Simulation summary

Compound, Space group, Functional, Remark, Formation energy [eV/atom]
Nb₄AuZnC₂, P-6m2, vdW-DF3-opt2, doubtful: it includes the strain energy of another functional's geometry, -0.5
Sc₂TiInO, P4/mmm, SevenNet-0 (machine-learned potential), doubtful: it relaxed to a cell whose proportions differ from the given one's by over 8%, -1.4
CoRh3Sn8, P422, BEEF-vdW, -, -0.3
WVSe₂Te₂, P3m1, r2SCAN+rVV10, -, -0.5
ScInSb2Te6, R3m, optB86b-vdW, doubtful: it includes the strain energy of another functional's geometry, -0.4
ScBi₃As₄O₁₆, P2, SevenNet-0 (machine-learned potential), -, -1.5
Zn₂ZrO₄, Imma, SevenNet-l3i5+D3(BJ) (machine-learned potential), -, -2.2
Cd2InAl3O8, R-3m, r2SCAN, -, -2.4
Zr₃SiC, Pm-3m, OFR2, -, -0.5
SrGdO₄, Cm, r2SCAN, -, -2.5
Rb₂Ca₂H₄ClF, I4/mmm, HSE06, doubtful: it includes the strain energy of another functional's geometry, -1.3
Al₂CS, I-42d, WC, -, -0.6